First-principles data

According to r2SCAN+rVV10, CuAlSi2N4 in Pc has a calculated band gap of 2.61 eV.
At the DFT-r2SCAN level, Ca3FeSb in Pm-3m shows a calculated band gap of 0.00 eV.
According to DFT-HSE06, Sn<sub>2</sub>ZnCdSb<sub>4</sub> in I-4, no. 82 has a calculated band gap of 0.36 eV.
According to DFT-HSE06, Al<sub>2</sub>Rb<sub>4</sub>O<sub>5</sub> in P2<sub>1</sub>/c, no. 14 has a calculated band gap of 4.09 eV.